[GGA-PBE] rock-salt SnAs [Fm-3m]: density of states within about 0.2 eV of the Fermi level = 0.336 states/eV per atom, mean Fermi velocity = 14.27 10⁵ m/s, Drude plasma energy (mean over directions) = 8.503 eV, resistivity times mean free path, ρλ (mean over directions) = 9.798 10⁻¹⁶ Ω m²
[r²SCAN] AlCoF6Tl [#150]: net moment = 0.33 μB per atom
[PBE0@PBE] Ga3InS2Se2 [#156], +1.5% uniaxial strain parallel to [1-100]: calculated smallest direct gap = 2.253 eV
[GGA-PBEsol] Co6Pd [C2/m], -2.4% biaxial strain in the (001) plane: longest distance from Pd to its first shell of neighbours = 2.579 Å, strain normal to the (001) plane = 2.678 %
[PET-OMAD-S+D3(BJ) (machine-learned potential)] ordered GaP0.4As0.6 [#160], +0.75% uniaxial strain parallel to [11-20]: volume = 21.1 Å³ per atom
[PBE+U] F3FeOTl [#4]: volume = 14.8 Å³ per atom
[GGA-PBE] CoMoRe6 [#187] (remark: doubtful: it includes the strain energy of another functional's geometry): energy of formation = 0.08 eV per atom
[PET-OMat-S (machine-learned potential)] MoSi2-type Hf2Cu [I4/mmm], on the lattice of Hf2Pd (remark: without LO-TO splitting): top optical phonon = 148 cm⁻¹
[GW (G0W0 from PBE)] Rb2Se [#225], using the Rb2S cell parameters: calculated band gap = 3.63 eV
[r²SCAN] CoCu [C2/m] (remark: doubtful: it includes the strain energy of another functional's geometry): energy of formation = 0.12 eV per atom
[optB88-vdW] Ni3Pd2PtSi3 [#6]: energy of formation = -0.49 eV per atom
[LDA] CoNiAl2 [P21], at 3 GPa: density of states within about 0.2 eV of the Fermi level = 0.756 states/eV per atom
[r²SCAN] ordered W0.5Mo0.5O3 [#38], (001) in-plane biaxial strain of -2% (remark: without LO-TO splitting): top optical phonon = 1038 cm⁻¹
[MACE-MPA-0 (machine-learned potential)] Al4IKO6 [#191] (remark: without LO-TO splitting): top optical phonon = 1046 cm⁻¹
[GGA-PBEsol] ordered Ga0.25Al0.75N [#156]: lattice constant a = 3.130 Å, lattice constant c = 10.08 Å, density = 4.013 g/cm³, mean distance to the nearest neighbour = 1.902 Å, shortest distance from N to its first shell of neighbours = 1.897 Å, longest distance from N to its first shell of neighbours = 1.964 Å
[GGA-PBEsol] Mo4InSe8 [F-43m], +1.5% uniaxial strain along [110] (remark: doubtful: the gap is so narrow that the bands may be crossed or inverted): calculated band gap = 0.06 eV